First-principles data

one Zr atom on free-standing graphene with a trivacancy / HSE06+rVV10 on r2SCAN+rVV10 geometries (remark: the same calculation in r2SCAN+rVV10 missed its lab check) / binding energy (at its deepest site, against the free atom, positive if bound) 9.51 eV / energy relative to the free atom (at the transition state for passing through) -9.51 eV / energy relative to an adatom on the pristine sheet (at its deepest site) -7.50 eV / energy relative to an adatom on the pristine sheet (at the transition state for passing through) -7.50 eV
one K atom on free-standing monolayer 1H-TaS2 with O in place of one S of the upper face / RPBE on rev-vdW-DF2 geometries (remark: the same calculation in r2SCAN+rVV10 missed its lab check) / binding energy (at its deepest site, against the free atom, positive if bound) 3.23 eV / energy relative to the free atom (at the transition state for passing through) 4.64 eV / energy relative to an adatom on the pristine sheet (at its deepest site) -0.24 eV / energy relative to an adatom on the pristine sheet (at the transition state for passing through) 7.63 eV
single Bi atom on freestanding monolayer h-BN with one B vacancy / HSE06+rVV10 on r2SCAN+rVV10 geometries (remark: the same calculation in r2SCAN+rVV10 missed its lab check) / binding energy (at its deepest site, against the free atom, positive if bound) 7.62 eV / energy relative to an adatom on the pristine sheet (at its deepest site) -7.44 eV
Ru (P63/mmc), Ti-Ti pair (Ti on Ru's site), 96-site supercell, 2.81 Å apart, on lattice sites 2.65 Å apart, sharing 4 host neighbours / PBEsol on rescaled r2SCAN geometries (remark: the same calculation in r2SCAN missed its lab check on indium's pairs in Cu and Ag) / binding energy (positive if they attract) -0.255 eV